Calculated properties

crystal, space group, case, theory, remark, result
CaB2F8, "P-3m1, no. 164", under biaxial strain of +1.6% in the (0001) plane, rev-vdW-DF2, doubtful, hole conductivity effective mass (directional harmonic mean) 7.070 m0
CaNiO2, "P4/mmm, no. 123", -, HSE06 hybrid DFT, -, E_form -2.1 eV per atom
orthorhombic perovskite ScVO3, -, uniaxially strained by +0.5% along [010], HSE06 hybrid DFT, -, net magnetization 0.4 μ_B/atom
CaPtN, "P42/mmc, no. 131", -, LAK, -, E_form -0.9 eV per atom
Tl4HClBr2, "P2/m, no. 10", at the lattice parameters of Cs4HClBr2, WC, -, calculated band-gap energy 1.8 eV
MgS, F-43m, -, DD-r²SCANH, -, calculated Eg^dir 5.690 eV
H4CoO2F2, "C2/m, no. 12", -, vdW-DF, -, average volume per atom 9 A^3/atom
Cr3PtAu4, "P2/m, no. 10", -, PET-OMat-S (machine-learned potential), -, average volume per atom 17 A^3/atom